With PBEsol on HSE06 geometries, we obtain for the Mg(Si)–B(C) pair in 4H-CSi (4H polytype, charge -2, spin 1/2, on the quasi-cubic site of C and the quasi-cubic site of Si, about C3v symmetry, nucleus: Si with 4 C at 1.89 to 1.91 Å, 2.89 Å from the atom with the most spin) (remark: the isotropic part lacks core polarization) a ²⁹Si isotropic hyperfine coupling constant of -19.8 MHz and an anisotropic HF interaction constant b for ²⁹Si (defined by A∥ = a + 2b) of -0.38 MHz. With r²SCAN on HSE06 geometries, we obtain for the F(O)–B(Si) pair in hafnon (HfO4Si) (charge +1, spin 1/2, about Cs symmetry, nucleus: Si with 4 O at 1.62 to 1.63 Å, 3.2 Å from the atom with the most spin) (remark: the isotropic part lacks core polarization) a ²⁹Si isotropic hyperfine coupling constant of 2.61 MHz and an anisotropic HF interaction constant b for ²⁹Si (defined by A∥ = a + 2b) of -0.28 MHz. With r²SCAN on HSE06 geometries, we obtain for Au on Si's site next to Se on Si's site in diamond cubic Si in Fd-3m (charge +2, spin 1/2, about Cs symmetry, nucleus: Si with 4 Si at 2.35 to 2.36 Å, 3.74 Å from the atom with the most spin) (remark: the isotropic part lacks core polarization) a ²⁹Si isotropic hyperfine coupling constant of -12.1 MHz and an anisotropic HF interaction constant b for ²⁹Si (defined by A∥ = a + 2b) of -3.35 MHz. With HSE06 hybrid DFT, we obtain for the Va(Si)–Sn(Ge) pair in zincblende Si0.5Ge0.5 (an ordered alloy, charge +1, spin 1/2, about Cs symmetry, nucleus: Si with 4 Ge at 2.39 to 2.40 Å, 2.4 Å from the atom with the most spin, mean of 2 alike) (remark: sensitive to the k-mesh; the isotropic part lacks core polarization) a ²⁹Si isotropic hyperfine coupling constant of -5.36 MHz and an anisotropic HF interaction constant b for ²⁹Si (defined by A∥ = a + 2b) of -4.29 MHz. Calculations on C on O's site next to Zr on Si's site in α-quartz SiO2 in P3221 (charge +1, spin 1/2, about C1 symmetry, nucleus: Si with 3 O at 1.60 to 1.72 Å and 1 C at 1.82 Å, 1.82 Å from the atom with the most spin) with HSE06 hybrid DFT (remark: a lower, rearranged state exists; the isotropic part lacks core polarization) yield a ²⁹Si isotropic hyperfine coupling constant of 25.5 MHz and an anisotropic HF interaction constant b for ²⁹Si (defined by A∥ = a + 2b) of -3.62 MHz.